Calculated properties

Formula, Symmetry, Case, Theory, Remark, Result, measured
In3GaTe2Se2, P3m1, under uniaxial strain of -1% in the [1-100] direction, PBE+D3(BJ), -, direction-averaged hole mass m_h (harmonic mean) 0.101 m_0; total energy per atom referenced to zero strain 0.622 meV per atom; uniaxial stress σ (positive in tension) -0.557 GPa, -
rock-salt RbI, Fm-3m, -, r2SCAN, -, direction-averaged hole mass m_h (harmonic mean) 1.215 m_0; melting point 782.0 K, melting point 920 K
Al4P3As, I-42m, -, mBJ, -, direction-averaged hole mass m_h (harmonic mean) 0.392 m_0, -
Cu4In3GaO8, P2/m, -, PBE, doubtful: the gap is so narrow that the bands may be inverted, direction-averaged hole mass m_h (harmonic mean) 1.330 m_0, -
BiSbS3, -, sheet, PBE+D3(BJ), -, direction-averaged hole mass m_h (harmonic mean) 0.720 m_0, -
AlIn3P4, P-43m, -, PBE, -, direction-averaged hole mass m_h (harmonic mean) 0.208 m_0, -
Pb2SbNbO6, Amm2, (001)-plane biaxial strain: +2.4%, PBE, doubtful, direction-averaged hole mass m_h (harmonic mean) 1.095 m_0, -
Ba2SrZr3O9, P-3m1, -, PBE, doubtful, direction-averaged hole mass m_h (harmonic mean) 1.242 m_0, -
Ca4PSbO, I4mm, +0.8% biaxial strain in the (001) plane, PBE, -, direction-averaged hole mass m_h (harmonic mean) 0.338 m_0; total energy per atom referenced to zero strain 1.067 meV per atom; half-trace of the in-plane stress tensor (compression negative) 0.942 GPa, -
Ti3GeO8, Cm, "+3% (100) biaxial strain, out-of-plane dimension fixed", GFN1-xTB (tight binding), doubtful: it relaxed to a cell whose proportions differ from the given one's by over 8%, direction-averaged hole mass m_h (harmonic mean) 1.076 m_0; total energy per atom referenced to zero strain 16.98 meV per atom; half-trace of the in-plane stress tensor (compression negative) 8.121 GPa, -
SnGe3I8, P-6m2, -, rev-vdW-DF2, -, direction-averaged hole mass m_h (harmonic mean) 1.126 m_0, -
HfZr3S8, P-4m2, -, PBE, -, direction-averaged hole mass m_h (harmonic mean) 0.391 m_0, -